Simulation summary

Compound; Theory; Remark; Result
amorphous Si73Al15Na12 oxide; r2SCAN+rVV10; a learned potential made the glass; "density (d) 2.242 g/cm3; Young's modulus 63.8 GPa; average cation coordination number 4.16; average bond distance 1.776 Å; ΔEf -2.97 eV per atom"
amorphous Fe₀.₈₇P₀.₁₃ alloy; DFT-r2SCAN; a learned potential made the glass; "density (d) 7.274 g/cm3; ⟨CN⟩ 12.4; average bond distance 2.579 Å; ΔEf -0.0279 eV per atom"
a-Zr₀.₇₈Ti₀.₁₅Si₀.₀₇O₂; r2SCAN+rVV10; a learned potential made the glass; "density (d) 5.057 g/cm3; Young's modulus 136 GPa; average cation coordination number 6.21; average bond distance 2.083 Å; ΔEf -3.56 eV per atom"
a-Ti₀.₆Nb₀.₂Zr₀.₂O₂.₁; r2SCAN+rVV10; a learned potential made the glass; "density (d) 4.452 g/cm3; Young's modulus 123 GPa; average cation coordination number 5.86; average bond distance 1.997 Å; ΔEf -3.27 eV per atom"
amorphous aluminum yttrium silicon hafnium oxynitride (Y/(Al+Y+Si+Hf) = 0.24, Si/(Al+Y+Si+Hf) = 0.19, Hf/(Al+Y+Si+Hf) = 0.12, N/(N+O) = 0.19); r2SCAN+rVV10; a learned potential made the glass; "density (d) 4.498 g/cm3; Young's modulus 134 GPa; average cation coordination number 4.94; average bond distance 1.995 Å; ΔEf -3.00 eV per atom"
amorphous Hf79Zr21 oxide; r2SCAN+rVV10; a learned potential made the glass; "density (d) 8.563 g/cm3; Young's modulus 149 GPa; average cation coordination number 6.47; average bond distance 2.116 Å; ΔEf -3.71 eV per atom"
amorphous Sn78In22 oxide; r2SCAN+rVV10; a learned potential made the glass; "density (d) 6.495 g/cm3; Young's modulus 116 GPa; average cation coordination number 5.79; average bond distance 2.085 Å; ΔEf -1.73 eV per atom"
amorphous Hf54Y46 oxynitride with 17% N; r2SCAN+rVV10; a learned potential made the glass; "density (d) 7.526 g/cm3; Young's modulus 124 GPa; average cation coordination number 6.11; average bond distance 2.203 Å; ΔEf -3.41 eV per atom"